DFT results

Formula; Case; Theory; Remark; Result
fluorine at the coincidence-lattice interface between Ru(0001) and the O-terminated (0001) face of α-quartz SiO2; one solute atom per 0.82 nm², matched at 13:4 surface cells, rotated by 13.9°, SiO2 strained by -0.9% and -0.9%; PBEsol; "the same calculation in r2SCAN missed its lab check; an idealized interface, with no sites tried inside the SiO2; a lower, rearranged form isn't counted; may depend strongly on the coverage; the fracture surfaces are metastable; the bare oxygen-rich face may have a lower form"; Rice-Wang ΔW_sep per solute, solute retained on the cleaved Ru surface (< 0 embrittling) -1.05 eV
Cu_Co at the coincidence interface of B20 CoSi(001) with O-terminated α-quartz SiO2(0001); one solute atom per 1.54 nm², matched at 8:7 surface cells, rotated by 0°, SiO2 strained by 2.9% and 1.8%; RPBE; "the same calculation in r2SCAN missed its lab check; an idealized interface, with no sites tried inside the SiO2; the partner has distorted; the host has moments that may be an artifact; the interface was relaxed in a higher electronic state; the fracture surfaces are metastable; the conductor would break within itself first; the bare oxygen-rich face may have a lower form"; ΔW_sep per solute atom (Rice-Wang), solute on the CoSi fracture surface, negative for embrittlement -0.19 eV
Ta substituting for Si at the coincidence interface of Si-terminated CoSi2(111) with β-Si3N4(0001); one solute atom per 0.49 nm², matched at 4:1 surface cells, rotated by 0°, Si3N4 strained by -1.2% and -1.2%; RPBE; "the same calculation in r2SCAN missed its lab check; an idealized interface, with no sites tried inside the Si3N4; depends on the coverage, as the cell is narrow; the fracture surfaces are metastable"; ΔW_sep per solute atom (Rice-Wang), solute on the CoSi2 fracture surface, negative for embrittlement -0.29 eV
Mn occupying Sc sites at the coincidence-lattice interface of Al3Sc(111) against Ti-terminated TiN(111); one solute atom per 0.87 nm², matched at 1:4 surface cells, rotated by 0°, TiN strained by -3.4% and -3.4%; RPBE; "the same calculation in r2SCAN missed its lab check; an idealized interface, with no sites tried inside the TiN; the conductor would break within itself first"; ΔW_sep per solute atom (Rice-Wang), solute on the TiN fracture surface, negative for embrittlement 2.04 eV